Calculated properties

At the rev-vdW-DF2 level, RuCl₄ adsorbed on Ru/Si-terminated CsCl-type RuSi(110) precovered with 6.2 Cl per nm² (simulation cell of 0.97 nm² in the surface plane) (remark: the surface itself rearranges; the layer rearranges into a higher form than its reference, and a lower one may exist; an adsorbed state may be short-lived; the search may have missed a lower arrangement of the layer) shows a minimum adsorbate–surface Ru–Si distance of 2.27 Å, a d_min(Ru_ads-Ru_surf) of 2.93 Å, a minimum adsorbate–surface Cl–Ru distance of 2.50 Å and a longest Ru-Cl bond length in the adsorbate of 2.40 Å.
At the transition-state theory with Eckart tunneling on PBE0-D3(BJ)//ωB97X-D3(BJ) level, the gas-phase reaction Ru(C2H5)Cp(CO)2 + Si(O)(OSiH3)2 → Ru(OSi(OSiH3)2(CH2CH3))Cp(CO)2 (second reactant: a molecular model of a silanone, which is an Si=O; surface modeled: silica) (remark: not checked against measurements; overstated, as the saddle lies below the reactants) shows a log10(k∞/cm³ molecule⁻¹ s⁻¹) at 100 °C of -16.9, a log10(k∞/cm³ molecule⁻¹ s⁻¹) at 200 °C of -16.9, a log10(k∞/cm³ molecule⁻¹ s⁻¹) at 300 °C of -16.8 and a log10(k∞/cm³ molecule⁻¹ s⁻¹) at 400 °C of -16.7.
At the r2SCAN with semicore states level, an O atom (bonded to 1 In and 3 Ga at 1.91 to 2.16 Å) in a-InGaO (In:Ga = 1:2) (undefected host, quenched structure no. 7) (remark: such values missed their lab check; a learned potential made the glass) shows a ¹⁷O C_Q of -3.39 MHz.
According to rev-vdW-DF2//r2SCAN+rVV10, the etch step (*O)2SiF2 + HF(g) + NH3(g) → (*O)SiF3 + *OH + NH3(g) (HF breaking the Si-O back bond, with NH3 as the proton's relay) on α-quartz SiO₂(0001) surface with 9.7 F atoms/nm² (periodic slab with a lateral area of 1.44 nm²) (remark: r2SCAN+rVV10 missed its lab check on barriers; a barrierless path may exist; a better way to the gas may need less; a higher saddle may lie on the way; the saddle covers only a later part of the step) has a max(E_later − E_earlier) over all pairs of states on the reaction pathway, desorption included of 0.86 eV.
According to LAK on r2SCAN geometries, Ge (Fd-3m) doped with 1.56 at.% substitutional V (6.8×10²⁰ cm⁻³) (neutral dopants in a periodic supercell, undoped r2SCAN lattice parameters, without SOC, CBM taken at L) (remark: not checked against measurements) has a mean energy of the majority-spin V d level in the conduction band relative to the VBM of 1.22 eV, an onset of the majority-spin V d-derived states in the conduction band above the VBM of 0.89 eV, a top of the V d level in the majority-spin channel of the conduction band above the valence band maximum of 1.60 eV, a filling of the majority-spin V d level in the conduction band of 0.0 % and a share on V of the majority-spin V d level in the conduction band of 48 %.
At the TASK level, interstitial H near the interface of SiO2 on Si(110) (4.4 Å into the amorphous SiO2 from interface 1, bonded to 1 O at charge +1, bonded to 1 Si at charge -1) (remark: one site in one model; shallow levels aren't counted; its rebonding leaves an atom further out short of a bond) shows a stable defect charge state q from VBM to CBM of Si of -1 e.
According to r2SCAN+rVV10, Ni on Bi's site in BiSbTe3 [P2/m] (an ordered alloy) has a shortest Ni–Te bond length, q = -1 of 2.70 Å, an off-center distance of the Ni dopant, charge state -1 of 0.23 Å, a shortest Ni–Te bond length, q = -3 of 2.46 Å and an off-center distance of the Ni dopant, charge state -3 of 1.92 Å.
At the PBEsol on r2SCAN+rVV10 geometries level, a shorted capacitor of polar (Pca21) ZrO2 (001) between N-ended HfN(111) electrodes (8 cation planes thick, rock-salt HfN strained to fit the film, abrupt single-domain model, polarization counted from cubic fluorite) (remark: the same calculation in HSE06 missed its lab check; an electrode reconstructed) shows a Φn (P pointing away from the interface) of 1.73 eV, an n-type Schottky barrier with polarisation pointing towards the interface of 1.88 eV, a hole barrier height for polarization directed away from the interface of 2.12 eV and a p-type Schottky barrier with polarisation pointing towards the interface of 1.97 eV.
According to RPBE on r2SCAN geometries, a cadmium dopant on a molybdenum site (Cd_Mo) in cubic Mo₃Al [Pm3̄n] (Δμi ≤ 0 and vacancy E_f ≥ 0 as the only bounds on the rich limits, no limits from other compounds) (remark: not checked against measurements) has a dissolution energy of Cd from bulk Cd (Mo-rich) of 2.63 eV and a dissolution energy of Cd from bulk Cd (Al-rich) of 2.33 eV.
According to r2SCAN+rVV10 on r2SCAN geometries, cleavage fracture on a (111) plane decorated with Os_Rh substitutional defects in cubic Rh (rhodium) [Fm3̄m] (Os coverage 4.0 atoms nm⁻² or 1 per 4 primitive 1×1 cells, no net cell charge, cleavage through a 2.19 Å interlayer gap) (remark: not checked against measurements; r2SCAN probably overstates the clean faces' magnetism) has a change in the work of rigid separation from the pure host value, per osmium atom of 0.50 eV, a rigid-block cohesive strength estimated at the separation of maximum traction in r2SCAN of 39.8 GPa and a relative change in maximum cleavage stress with respect to the pristine crystal, estimated at the separation where the r²SCAN traction peaks of 7.3 %.
According to PBEsol, the band of the bend of CH bonded to two C and Co (the 2nd highest in wavenumber of 6 such; one mode per cell) at the reacting site after the step CoCp(CO)2 → Co(C5H5)(CO)* + CO* on bare Ir(111) surface (lateral cell size 1.0 nm²) (remark: such values missed their lab check in r2SCAN+rVV10; the product may have lower forms) has a wave number (harmonic) of 1218 cm-1.
At the PBEsol on r2SCAN geometries level, vacancy-assisted gold migration in hexagonal Re (rhenium) [P6₃/mmc] (substitutional on the Re site, paired with V_Re) (remark: not checked against measurements) shows an activation energy for migration within the (001) plane of 1.93 eV, an Em (3D), upper bound of 2.16 eV, a maximum saddle-point energy of the dopant-moving jumps, with the lowest dopant–vacancy pair as zero of 1.87 eV and a vacancy–solute binding energy, positive for attraction of 0.27 eV.
According to transition-state theory on r2SCAN+rVV10, the reaction Si-H + HBr → Si-Br + H2 of one molecule with one Si-H bond in a-Si:H (10% H, H₁₂Si₁₀₈ cell) (at a 1.5 Å bond chosen as representative, where the Si under attack has one H neighbor at 1.50 Å and three Si at 2.38, 2.39 and 2.41 Å, and the leaving H is bound to 1 Si) (remark: not checked against measurements; a learned potential made the glass; some cells of the glass have a lower form; no tunnelling or back reaction) has a lg r at 400 °C (reaction frequency r per bond in s⁻¹, gas uptake equilibrated at 1 bar) of -4.8 and a lg r at 900 °C (reaction frequency r per bond in s⁻¹, gas uptake equilibrated at 1 bar) of -0.2.
At the r2SCAN+rVV10 level, RuCp2 adsorbed on fluorinated α-Al2O3(0001), with 5.1 terminal F and 5.1 bridging F per nm² (molecularly adsorbed at 0.73 per nm²) (remark: a bond of the surface opens) shows a shortest Ru-Al bond length between adsorbate and surface of 2.55 Å, a largest change in d(Ru–C) from the free to the adsorbed molecule of 0.038 Å and a maximum adsorption-induced C–C bond length change of 0.019 Å.
According to BEEF-vdW on rev-vdW-DF2 geometries, an ordered monolayer of the thiol C6HF5S (R-SH → RS* + ½ H2, R = pentafluorophenyl) on pristine W(110) (grafting density 2.83 molecules/nm², 1 per simulation cell) (remark: not checked against measurements; a packing with broken molecules is lower, so the layer may not last) has a reaction energy per molecule relative to the uncoated surface and gas-phase molecules (negative = favorable) of -2.27 eV.
At the r2SCAN with semicore states level, an O atom (bonded to 3 In at 2.00 to 2.12 Å) in a-InZnO (In:Zn = 5:1) (undefected host, quenched structure no. 5) (remark: such values missed their lab check; a learned potential made the glass) shows a ¹⁷O C_Q of 5.32 MHz.
According to DD-PBE0 on HSE06 geometries, substitutional mercury (Hg_Ge) in diamond-cubic germanium (at the measured lattice, charge -1, spin 1/2, about Cs symmetry, nucleus: Ge with 4 Ge at 2.44 to 2.45 Å, 3.94 Å from the atom with the most spin) (remark: probably depends on the cell's size; sensitive to the k-mesh; the isotropic part lacks core polarization) has a ⁷³Ge Fermi contact hyperfine interaction of -3.66 MHz and a ⁷³Ge dipolar hyperfine constant T (A∥ = a_iso + 2T) of -1.38 MHz.
According to r2SCAN with semicore states, an O atom (bonded to 3 Ga at 1.85 to 1.91 Å) (the higher in coupling of 2 such) in a-InGaO (In:Ga = 1:5) (undefected host, quenched structure no. 5) (remark: such values missed their lab check; a learned potential made the glass) has a ¹⁷O C_Q of 6.26 MHz.
At the HSE06 ΔSCF on r2SCAN geometries level, an O atom (neighbours Ga at 1.81 Å (which has 4 O), Ga at 1.85 Å (4 O), Ga at 2.17 Å (4 O); 2.59 Å from the defect) at an O vacancy with one H 2.6 Å away (charge -1; as H on metal; the missing O was bonded to 3 Ga; the metals nearest to the vacant site are Ga at 1.4 Å, Ga at 1.6 Å, Ga at 2.2 Å, Ga at 3.4 Å and Zn at 3.4 Å) in a-GaZnO (Ga:Zn = 2:1) (remark: not checked against measurements; a learned potential made the glass; metals trap two of the electrons; without the cell's charged background, about 0.2 eV higher per unit of positive charge) shows an oxygen 1s core-level binding energy minus its mean value in the film without defects of -0.18 eV.
According to r2SCAN molecular dynamics, the recoil ejection of NH3 from the surface of TiN (100) (bare starting surface, added hydrogen coverage 8.4 nm⁻²) (T = 0 K, supercell area 0.71 nm², outward normal recoil of the whole NH₃ species, with its N atom 0.65 Å deeper than the topmost atom and 1 N–Ti bond to the surface) (remark: not checked against measurements) has an estimated outward kinetic energy Ek retained by NH₃ after ejection by a recoil of 1.574 eV of 0.10 eV and an estimated outward kinetic energy Ek retained by NH₃ after ejection by a recoil of 2.411 eV of 0.89 eV.
At the BEEF-vdW + harmonic transition-state theory on rescaled rev-vdW-DF2 geometries and vibrations level, inward hopping of H at the Mo (111) facet (from the most stable adsorbed state of H to its most stable absorbed state at depth ≤ 2.15 Å, at 1.9 atoms/nm², tunneling ignored) (remark: the same calculation in rev-vdW-DF2 missed its lab check; run without spin, though it may be magnetic) shows a log₁₀(k/s⁻¹) at 200 °C of -3.9, a log₁₀(k/s⁻¹) at 300 °C of -1.0 and a log₁₀(k/s⁻¹) at 400 °C of 1.1.
According to ωB97X-D3(BJ), the homogeneous gas-phase protolytic reaction between Sc(CH₃O)Br₂ and CH₃OH producing Sc(CH₃O)₂Br and HBr has a Sc–Br interatomic distance for the bond that reacts in the first reactant of 2.45 Å, a Mayer's bond order for the reacting scandium-bromine bond in the first-listed reactant of 1.01, a net charge on the Sc atom in reactant 1 by Hirshfeld partitioning of 0.68 e, a H–O bond length (reacting bond, second reactant) of 0.96 Å and a H-O Mayer BO (reacting bond, reactant 2) of 0.98.
According to r2SCAN+rVV10, a Cl atom (bonded to Ti of the surface; one of 3 alike) of reacted WCl6 (split into Cl3W (on Si and Ti) and 3 × Cl (on Ti)) on bare C54-phase TiSi₂(001) (at a coverage of 0.64/nm²) (remark: the thin slab distorts; the surface is metastable, as it has a lower form; other products may be lower) has a Cl–Ti bond length to the surface of 2.25 Å and a Δz above the uppermost heavy atom of the adsorbate-free surface of 2.4 Å.
At the r2SCAN level, a magnesium dopant on a hafnium site paired with a silicon dopant on a hafnium site (Mg_Hf–Si_Hf) in ferroelectric orthorhombic hafnium oxide (charge -3, C1 symmetry, local vibrational mode: the 2nd highest of 2, mainly a stretch of O-Si) (remark: its lab check passed, but had no case like this; may lie within the host's longitudinal optical band) shows a change in harmonic wavenumber when the defect's silicon-28 atom is replaced by silicon-30 of -7.5 cm-1.